Calculated properties

Ir thermal ALD on Ir(111) with IrH(CO)₄ as the precursor and (CH₃)₂NNH₂ as the co-reactant, doses: 10 Pa for 2 s then 100 Pa for 10 s, with 5 s purges by a mean-field microkinetic model on optB88-vdW//rev-vdW-DF2 (worse than guessing on published processes) (remark: this model missed its lab check; the model has no sink for the precursor's carbon, so any that stays limits growth; unlimited, CVD-like growth from an endless supply of gas, with solid C favoured) → net per-cycle Ir growth at 100 °C 2.3 atoms/nm²